{"compound": "ordered FeTe0.5Se1.5", "space_group": "Pm", "method": "LDA", "mixing energy relative to FeTe2 and FeSe2 in the Pnnm structure [meV per atom]": 37.75}
{"compound": "BaCa2Sb2(11-20) surface", "space_group": "P-3m1", "system": "10.2 Å thin film", "method": "PET-OMat-S (machine-learned potential)", "surface formation energy [J/m²]": 0.53}
{"compound": "alpha′-CoFe", "system": "Pd(Co) defect, doped with 25% palladium", "method": "PBE", "cell length a [Å]": 2.902, "mean dopant-site bond length (CN = 8) [Å]": 2.513, "relative change in volume per atom [%]": 6.468}
{"compound": "TiW4(100) surface", "space_group": "C2/m", "system": "12.8 Å thin film", "method": "EAM (force field)", "surface formation energy [J/m²]": 3.16}
{"compound": "Ti2TaNbAl12", "space_group": "Pmmm", "system": "neutral Va(Ti) defect, simulation box of 32 atoms", "method": "r2SCAN", "avg. 1NN radial relaxation around the defect (+ outward, − inward) [Å]": -0.012, "largest displacement of a host atom [Å]": 0.107}
{"compound": "MgCo2", "space_group": "P6_3/mmc", "method": "PBEsol", "cell length a [Å]": 4.745, "unit-cell edge length c [Å]": 7.770, "experiment": "a = 4.86, c = 7.92 Å (MgZn2 type (C14))"}
{"compound": "ordered Sc0.5Al0.5N", "space_group": "P-3m1", "system": "Sn(Sc) defect (site 1 of 2), sublattice concentration 1/12", "method": "r²SCAN+rVV10", "ΔE_sub [eV]": 5.51}
{"compound": "LaCu2Si2(100) surface", "space_group": "I4/mmm", "system": "6.2 Å thin film", "method": "PBEsol", "D(E) averaged from about 0.2 eV below to about 0.2 eV above EF [states/eV per atom]": 0.610}
{"compound": "InGaAl2P4", "space_group": "Cm", "system": "(010) surface, 9.9 Å film", "method": "PBE", "conduction band minimum below the vacuum level [eV]": 4.37}
{"compound": "GeSiC", "space_group": "P3m1", "method": "PBEsol", "D(E) averaged from about 0.2 eV below to about 0.2 eV above EF [states/eV per atom]": 0.185}
{"compound": "ordered Cd0.5Zn0.5O(11-20) surface", "space_group": "R3m", "system": "3.4 Å thin film", "method": "PBE", "mean nearest-neighbour distance [Å]": 1.915, "film thickness (nucleus to nucleus) [Å]": 1.921, "smallest interatomic separation [Å]": 1.839}
{"compound": "ordered Mg0.25Zn0.75Te", "space_group": "P-43m", "system": "Ga(Zn) defect, doped with 8.33% gallium", "method": "PBE+D3(BJ)", "remark": "doubtful", "M_tot per cell [Bohr magnetons]": 0.490, "maximum spin magnetic moment on a single atom [Bohr magnetons]": 0.119}